a-Al2SiO5, reaction Al-O + H2O → Al-OH + H-O of one molecule with one Al-O bond, local geometry of one bond selected for a low transition state: length 1.92 Å, Al–O–Al angles involving it 124° and 127°, 5 O nearest neighbours at the attacked Al, 3 Al at the leaving O | r2SCAN on r2SCAN+rVV10 geometries (remark: not checked against measurements; a learned potential made the glass; the search is unsure in glasses with a metal) | insertion energy of the intact molecule from the gas phase to a site beside the bond in the empty glass: -1.52 eV
amorphous Si:H at 10 at.% H concentration (cell composition H12Si108), reaction Si-H + HF → Si-F + H2 of one molecule with one Si-H bond, at one 1.49 Å bond picked as typical, with the attacked Si bonded to 2 H and 2 Si, and the leaving H to 1 Si | r2SCAN on r2SCAN+rVV10 geometries (remark: not checked against measurements; a learned potential made the glass; some cells of the glass have a lower form) | insertion energy of the intact molecule from the gas phase to a site beside the bond in the empty glass: 0.42 eV